Computed values

Within PBEsol+D3(BJ), a tetragonal silicon(IV) sulfide(110) slab (space group #122) (t$_{film}$ = 10.0 Å) is found to have an ionization potential of 6.75 eV.